DFT results

With PET-OMAD-S (machine-learned potential), we obtain for Sb substituting for As in CuPt-ordered Ga2PAs (R3m) (1 in 7) a substitutional energy of 0.66 eV.
Calculations on Zn_Al (next to 8 Al and 4 Cu) in monoclinic Al2Cu (P2/m, no. 10) (site fraction 1/24) with DFT-PBEsol yield a substitutional energy of 0.07 eV.
Calculations on N substituting for Ge in Mg4SnGe (P4/mmm) (1 in 4) with PET-OMat-S (machine-learned potential) yield a substitutional energy of 1.26 eV.
Calculations on Mn_Mo in hexagonal WMo2TaN4 (P-6m2, no. 187) (site fraction 1/8) with DFT-r2SCAN (remark: doubtful) yield a substitutional energy of -0.11 eV.
Calculations on Zn substituting for Pt in Pt2Si3 (P63/mmc) (1 in 12) with DFT-r2SCAN yield a substitutional energy of 2.35 eV.
With DFT-r2SCAN, we obtain for B substituting for Si (next to 1 Ge and 3 Sn) in Si2GeSn (R3m) (1 in 14) a substitutional energy of 0.66 eV.
With PET-OMat-S+D3(BJ) (machine-learned potential), we obtain for Cr substituting for Mo (site 3 of 3) in WMo3S8 (Pmm2) (1 in 6) a substitutional energy of 0.71 eV.
With MACE-MPA-0 (machine-learned potential), we obtain for Pb_Bi in rhombohedral Zr2Rh2BiSb (R3m, no. 160) (site fraction 1/4) a substitutional energy of 0.50 eV.
Calculations on Sn_Al (next to 1 As and 3 P) in monoclinic Ga3Al2P3As2 (Cm, no. 8) (site fraction 1/6) with DFT-r2SCAN yield a substitutional energy of 2.44 eV.
Calculations on Ta_Hf in tetragonal ZrHfO4 (P-4m2, no. 115) (site fraction 1/4) with DFT-r2SCAN (remark: doubtful: it includes the strain energy of another functional's geometry) yield a substitutional energy of 3.82 eV.
With PBE+D3(BJ), we obtain for In substituting for W (next to 6 S) in W2S3Se (P3m1) (1 in 8) a substitutional energy of 5.02 eV.
With DFT-r2SCAN, we obtain for As_P in rhombohedral Na4HgP2 (R-3m, no. 166) (site fraction 1/8) a substitutional energy of -0.18 eV.
With PET-OMat-S (machine-learned potential), we obtain for Au substituting for Pd in ThPd (Pnma) (1 in 16) a substitutional energy of 0.23 eV.
With MACE-MPA-0 (machine-learned potential), we obtain for Mn_Mo in gamma-MoC (site fraction 1/18) a substitutional energy of 1.20 eV.
Calculations on Pb_Li in rhombohedral LiGaS2 (R3m, no. 160) (site fraction 1/7) with PBE+D3 (remark: doubtful: it includes the strain energy of another functional's geometry) yield a substitutional energy of 2.91 eV.
With SevenNet-0 (machine-learned potential), we obtain for P_Si (site 3 of 3) in orthorhombic BaSi2 (site fraction 1/16) a substitutional energy of -0.58 eV.
Calculations on P substituting for C in rock-salt HfC (Fm-3m) (1 in 16) with DFT-PBEsol (remark: doubtful) yield a substitutional energy of 0.52 eV.
Calculations on Co_Si (site 2 of 8) in triclinic GeSi2 (P1, no. 1) (site fraction 1/16) with DFT-PBEsol (remark: doubtful: it includes the strain energy of another functional's geometry) yield a substitutional energy of 1.38 eV.
Calculations on Pt_Au in tetragonal FePd6Au (P4/mmm, no. 123) (site fraction 1/4) with DFT-PBE yield a substitutional energy of 0.17 eV.
Calculations on S_N in hexagonal MoN (P63/mmc, no. 194) (site fraction 1/16) with DFT-r2SCAN yield a substitutional energy of 2.01 eV.
Calculations on Si_Al (site 2 of 5) in trigonal WMoAl10 (P312, no. 149) (site fraction 1/30) with DFT-PBEsol yield a substitutional energy of 0.38 eV.
With DFT-PBEsol, we obtain for Ga substituting for Ge (site 1 of 2) in Ge3Si3N8 (C2) (1 in 6) a substitutional energy of 0.67 eV.
Calculations on As_Se (site 2 of 2) in trigonal Al4TeSe2S (P3m1, no. 156) (site fraction 1/8) with PBE+D3(BJ) yield a substitutional energy of 1.81 eV.
Calculations on Hf_Sc in cubic Sc4Ir7Si6 (Im-3m, no. 229) (site fraction 1/8) with DFT-PBEsol yield a substitutional energy of 0.10 eV.
With DFT-PBE, we obtain for Sr_Na in hexagonal NaBaPdH3 (P63/mmc, no. 194) (site fraction 1/6) a substitutional energy of -0.02 eV.
With revTPSS, we obtain for Cl substituting for Te (3-fold site) in SnGe2SeTe2 (P3m1) (1 in 8) (remark: doubtful: it includes the strain energy of another functional's geometry) a substitutional energy of 0.25 eV.
Calculations on P substituting for C in Ti5C2N3 (C2/m) (1 in 6) with MACE-MPA-0 (machine-learned potential) yield a substitutional energy of 1.19 eV.
Calculations on C_N in B1 HfN (site fraction 1/16) with WC (remark: doubtful: it includes the strain energy of another functional's geometry) yield a substitutional energy of 1.64 eV.
Calculations on N_P in tetragonal Al4PAs2Sb (P-42m, no. 111) (site fraction 1/8) with SevenNet-0 (machine-learned potential) yield a substitutional energy of 0.43 eV.
With PBE+D3(BJ), we obtain for Si_Al in tetragonal AlB2N3 (I-4m2, no. 119) (site fraction 1/5) (remark: doubtful: it includes the strain energy of another functional's geometry) a substitutional energy of 2.25 eV.
Calculations on Ga substituting for Al (site 1 of 3) in InAlN2 (P3m1) (1 in 9) with DFT-PBE yield a substitutional energy of 1.66 eV.
With PBE+D3(BJ), we obtain for P_Te (site 1 of 4) in trigonal WMoS2Te2 (P3m1, no. 156) (site fraction 1/12) a substitutional energy of -0.09 eV.